Computed values

gas-phase dissociative ionization e⁻ + ZnHPh → ZnH + Ph⁺ + 2 e⁻ / B2GP-PLYP-D3(BJ)//ωB97X-D3(BJ) (remark: not checked against measurements) / E_th (thermochemical, 0 K): 11.74 eV
Al3Nb (niobium trialuminide) (I4/mmm, No. 139), off-stoichiometric, +0.2 at.% Al, Strukturbericht D0_22 / r²SCAN + dilute-defect thermodynamics (remark: this method missed its lab check on diffusion in compounds) / in-plane (⟂ c) effective diffusion activation energy at 300 °C, Al vacancy mechanism, including formation and migration terms: 3.75 eV / effective activation energy for diffusion in the basal plane via the Al antisite-vacancy pair at 300 °C (formation + migration): 5.14 eV / effective activation energy of diffusion perpendicular to the c axis at 300 °C, Al interstitial mechanism, formation and migration included: 4.34 eV
hydrolysis of the Si–N bond in the silicon nitride cluster model Si(NH2)2(OH)-NH2 by water in aqueous solution, associative pathway in pure water, 3 extra explicit H2O / PBE0-D3(BJ)/SMD//B3LYP-D4 (remark: this method missed its lab check; the change with temperature is unreliable; ωB97M-V's Si-N barriers are far below those from measured etch rates) / log10 of the Eyring rate constant per bond (s⁻¹) in pure water at 80 °C: 4.2 / log10 of the Eyring rate constant per bond (s⁻¹) in pure water at 160 °C: 4.2
α-cristobalite SiO2(101) surface with 4.9 single silanols/nm², etch step (*O)2SiF2 + NH3(g) → (*O)SiF2(NH2) + *OH (NH3 breaking the Si-O back bond; once the site has reacted with 1 HF), A_cell = 1.63 nm² / HSE06-D3(BJ)//r²SCAN+rVV10 with a ωB97M-V cluster correction (remark: r2SCAN+rVV10 missed its lab check on barriers) / activation barrier relative to the adsorbed reactants: 1.57 eV / transition-state energy relative to the separated reactants: 0.89 eV / backward barrier: 0.62 eV
gas-phase reaction TaH4 → TaH3 + H / CCSD(T)//PBE0-D3(BJ) (remark: not checked against measurements; spin-orbit coupling is treated only roughly; the program warned about an electronic state) / bond dissociation energy at 298 K (as an enthalpy): 302.4 kJ/mol
clean TiN(100) surface, reaction Mo(PhEt)2 → C16H19Mo* + H* (by C-H scission, with the H going to the surface's N; Mo(PhEt)2 = bis(ethylbenzene)molybdenum), in-plane cell area 1.16 nm² / r²SCAN+rVV10 (remark: crowded by its periodic images) / H–N separation at the saddle point for the bond that forms: 1.25 Å / d_TS(C–H) of the bond cleaved in the reaction: 1.49 Å / lower bound for the imaginary normal-mode frequency of the first-order saddle point: 1175 cm^-1
m-hafnia, Mo_i, spin-polarized, total moment 1 μB at charge state -1 and 0 μB at charge state -2 / HSE (remark: such values missed their lab check) / Franck–Condon energy E_FC in final charge state -1, from the ground-state geometry of initial charge state -2: 0.92 eV / Huang–Rhys factor in charge state -1, starting from the geometry of charge state -2: 37 / effective phonon energy ħΩ in charge state -1, along the -1/-2 configuration coordinate: 19 meV / Franck–Condon energy E_FC in final charge state -2, from the ground-state geometry of initial charge state -1: 0.82 eV / Huang–Rhys factor in charge state -2, starting from the geometry of charge state -1: 33 / effective phonon energy ħΩ in charge state -2, along the -1/-2 configuration coordinate: 18 meV
Yb in place of Al at the 180° domain wall on (10-10) in wurtzite AlN, the zigzag inversion boundary IDB*, charge 0, one defect per 93 Å² of wall / HSE06 on r²SCAN+rVV10 geometries (remark: not checked against measurements) / defect–wall interaction energy, with attraction counted as positive: 0.050 eV / absolute energy difference between the two domains: 0.000 eV